Computed values

We ran PBEsol+DMFT at 1200 K on cobalt tellurite in Pnma (double counting: following, kelvin: 1200) and found that its proportion of states on the magnetic ions at the poorer edge of the DMFT band gap, defined as 0 if the gap is absent or set by a broad band is 44 %.
When Zr3Fe4Ge4 in Immm (double counting: fixed, kelvin: 600) is calculated with PBEsol+DMFT at 600 K with a fixed double counting, the proportion of states on the magnetic ions at the poorer edge of the DMFT band gap, defined as 0 if the gap is absent or set by a broad band is 0.0 %.
We ran PBEsol+DMFT at 600 K with a fixed double counting on CuCo3S4 in I-42m (double counting: fixed, kelvin: 600) and found that its proportion of states on the magnetic ions at the poorer edge of the DMFT band gap, defined as 0 if the gap is absent or set by a broad band is 0.0 % and its mean long-time local moment on cobalt in dynamical mean-field theory is 1.4 Bohr magnetons.
We ran PBEsol+DMFT at 600 K on Rb2FeO3 in Cmcm (double counting: following, kelvin: 600) and found that its proportion of states on the magnetic ions at the poorer edge of the DMFT band gap, defined as 0 if the gap is absent or set by a broad band is 39 %.
When Ca2CrSbO6 in R3 (double counting: following, kelvin: 600) is calculated with PBEsol+DMFT at 600 K, the proportion of states on the magnetic ions at the poorer edge of the DMFT band gap, defined as 0 if the gap is absent or set by a broad band is 76 % and the mean long-time local moment on chromium in dynamical mean-field theory is 2.9 Bohr magnetons.
When Sc3Fe4Ge4 in Immm (double counting: fixed, kelvin: 600) is calculated with PBEsol+DMFT at 600 K with a fixed double counting, the proportion of states on the magnetic ions at the poorer edge of the DMFT band gap, defined as 0 if the gap is absent or set by a broad band is 0.0 %.
When LiNi2O4 spinel (double counting: following, kelvin: 600) is calculated with PBEsol+DMFT at 600 K, the proportion of states on the magnetic ions at the poorer edge of the DMFT band gap, defined as 0 if the gap is absent or set by a broad band is 0.0 %.
When manganochromite (manganese chromite) (double counting: following, kelvin: 600) is calculated with PBEsol+DMFT at 600 K, the proportion of states on the magnetic ions at the poorer edge of the DMFT band gap, defined as 0 if the gap is absent or set by a broad band is 77 % and the mean long-time local moment on chromium in dynamical mean-field theory is 2.9 Bohr magnetons.
When KCrO2 in R-3m (u: 5.7, double counting: following, kelvin: 600) is calculated with PBEsol+DMFT at 600 K with U = 5.7 eV, the proportion of states on the magnetic ions at the poorer edge of the DMFT band gap, defined as 0 if the gap is absent or set by a broad band is 79 %.
When manganese(II) bicarbonate in P2_1/c (double counting: following, kelvin: 600) is calculated with PBEsol+DMFT at 600 K, the proportion of states on the magnetic ions at the poorer edge of the DMFT band gap, defined as 0 if the gap is absent or set by a broad band is 2 % and the mean long-time local moment on manganese in dynamical mean-field theory is 4.9 Bohr magnetons.
When Li3MnSb2 in I-42d (double counting: fixed, kelvin: 600) is calculated with PBEsol+DMFT at 600 K with a fixed double counting, the proportion of states on the magnetic ions at the poorer edge of the DMFT band gap, defined as 0 if the gap is absent or set by a broad band is 0.0 %.
We ran PBEsol+DMFT at 600 K on Ba2Y2Mn4O11 in Cmmm and found that its proportion of states on the magnetic ions at the poorer edge of the DMFT band gap, defined as 0 if the gap is absent or set by a broad band is 66 % and its mean long-time local moment on manganese in dynamical mean-field theory is 3.8 Bohr magnetons.